Computed values

| Compound | Functional | Theoretical energy band gap [eV] | expt. |
|---|---|---|---|
| CsCl-type lead sulphide | DFT-PBEsol | 0.00 | PbS (NaCl type, Fm-3m): band gap = 0.42 eV (300 K, direct) |